Crystal  Symmetry  Functional  Theoretical bandgap energy [eV]
hexagonal SrMgAl₄  P6/mmm, no. 191  DFT (r2SCAN)  0.00
tetragonal La₂MnO₂Se₂  P4̄m2, no. 115  hybrid DFT (HSE06)  3.28
hexagonal ScZn₂  P6₃/mmc, no. 194  DFT (r2SCAN)  0.00
orthorhombic NbS  Pnma, no. 62  hybrid DFT (HSE06)  0.00
rhombohedral Na₄CrTi₃S₈  R3m, no. 160  hybrid DFT (HSE06)  1.23
rhombohedral Sc₂Co₃Ir  R3̄m, no. 166  DFT (r2SCAN)  0.00
monoclinic FrFeP  C2/m, no. 12  r²SCAN+rVV10  0.00
orthorhombic Ni₅Zn₃  Cmmm, no. 65  DFT (r2SCAN)  0.00
cubic MgPdAuGa  F4̄3m, no. 216  DFT (r2SCAN)  0.00
monoclinic Na₂NiCoF₆  P2₁/c, no. 14  hybrid DFT (HSE06)  5.11
trigonal Rb₂SeF₆  P3̄m1, no. 164  DFT (r2SCAN)  4.44
C10H18CdO9  C2/c  hybrid DFT (HSE06)  5.12